Simulation summary

## InTa₇Mo₂N₁₀ (#187)
r2SCAN+rVV10 results
magnetization M: 0.00 Bohr magnetons per atom

## Cd₃Te₂Se (#9)
HSE results
calculated minimum direct energy gap: 1.46 eV

## Mg₄CoV₃P₁₆O₄₈ (#1)
r2SCAN+U results
D_calc: 3.02 g/cm³
energy relative to the most stable decomposition products: 8 meV atom⁻¹

## LiAg₂CuSi₂S₆ (#7)
an optimally tuned hybrid (PBE-based) results
optimally tuned short-range exact-exchange fraction: 38.2 %
spread of the WF selected for tuning: 2.03 Å²

## Re₂FeNi₁₂Rh₈B₆ (#225)
r²SCAN results
E_f: -0.23 eV/atom

## MgHg₃Se₄ (#215)
r2SCAN+rVV10 results
V/N: 28.2 Å^3/atom

## La₃Bi₂Se (#164)
r2SCAN+rVV10 results
V/N: 33.5 Å^3/atom

## dititanium trioxide (Ti₂O₃) (#71), (011) surface plane
r²SCAN results
surface energy γ: 1.15 J/m^2